Simulation summary

tetragonal Li3NbS4 in I-42m, No. 121 was studied in r2SCANh, where its theoretical E_gap equals 3.4 eV.
Within DFT (PBE), hexagonal EuNi4B in P6/mmm, No. 191 is found to have a shear modulus of elasticity of 66 GPa and a Young modulus of 171 GPa.
Within r2SCAN+rVV10, KTiCl3 in Pnma is found to have a net spin moment of 0.0 μB/atom.
monoclinic ordered K0.5Na0.5VO3 in C2, No. 5 was studied in r2SCAN+U, where its net spin moment equals 0.0 μB/atom.
MgNiSi in P4122 (no spin) was studied in DFT (r2SCAN), where its density ρ equals 4.58 g cm⁻³, its atomisation energy per atom equals 4.08 eV per atom and its electronic density of states at the Fermi level N(E_F) equals 0.17 per eV per atom.
hexagonal GdMgZn in P-62m, No. 189 was studied in DFT (PBE), where its shear modulus of elasticity equals 23 GPa and its Young modulus equals 59 GPa.
Within DFT (r2SCAN), tetragonal MgCu2Si2 in I4/mmm, No. 139 is found to have an E_form of -0.1 eV per atom.
monoclinic Mg2Al2Se5 in P2_1, No. 4 was studied in hybrid DFT (HSE06), where its theoretical E_gap equals 3.6 eV.
(C2H6O)(Cl2) in Cm was studied in r2SCAN+D4, where its volume per atom equals 12 A^3/atom.
orthorhombic K2PdBrF3 in Pma2, No. 28 was studied in r2SCAN+rVV10, where its net spin moment equals 0.0 μB/atom.
Within DFT (r2SCAN), hexagonal Sr2EuGa6 in P6/mmm, No. 191 is found to have a net spin moment of 0.8 μB/atom.
Within DFT (r2SCAN), SrTl2 in P63/mmc is found to have an E_form of -0.4 eV per atom.